gaseous YCp2H⁺, doublet, rearranged, cation of: bis(cyclopentadienyl)hydridoyttrium; ωB97X-D3(BJ); distance between the closest pair of yttrium and carbon atoms: 2.453 angstrom; distance between the closest pair of yttrium and hydrogen atoms: 2.470 angstrom